Simulation summary

1. a-InGaZnO4 at a low density of 5.53 g/cm³, O atom (neighbours Ga at 1.89 Å (which has 5 O), Zn at 1.93 Å (4 O), Zn at 1.95 Å (4 O), Zn at 2.20 Å (5 O)), defect-free, melt-quenched sample 3, broadened by 1 eV, energy scale aligned to the experimental peak of ZnO: r2SCAN with a full core hole (remark: such values missed their lab check; a learned potential made the glass) onset of the O K-edge absorption (where the cross-section reaches 0.25 Mb) 532.74 eV, centroid of the O K-edge absorption (over 528 to 548 eV) 538.90 eV, peak energy of the O K-edge absorption (1st of 4 peaks) 534.6 eV, peak energy of the O K-edge absorption (2nd of 4 peaks) 539.0 eV, peak energy of the O K-edge absorption (3rd of 4 peaks) 542.0 eV, peak energy of the O K-edge absorption (4th of 4 peaks) 545.5 eV
2. non-crystalline In–Ga–Zn oxide with [In]:[Ga]:[Zn] = 5:1:3, O atom (neighbours Ga at 1.87 Å (which has 4 O), Zn at 1.88 Å (3 O), Zn at 1.91 Å (4 O); 2.86 Å from the defect) at an O vacancy (charge +2; the missing O was bonded to 2 In and 2 Zn; nearest metals In at 2.4 Å, Zn at 2.5 Å, Zn at 2.5 Å, In at 2.7 Å and Zn at 3.0 Å), broadening width 1 eV, energies corrected to reproduce the experimental peak in ZnO: r2SCAN with half a core hole (remark: such values missed their lab check; a learned potential made the glass) onset of the O K-edge absorption (where the cross-section reaches 0.25 Mb) 531.81 eV, centroid of the O K-edge absorption (over 528 to 548 eV) 538.99 eV, peak energy of the O K-edge absorption (1st of 4 peaks) 535.5 eV, peak energy of the O K-edge absorption (2nd of 4 peaks) 538.1 eV, peak energy of the O K-edge absorption (3rd of 4 peaks) 540.1 eV, peak energy of the O K-edge absorption (4th of 4 peaks) 544.7 eV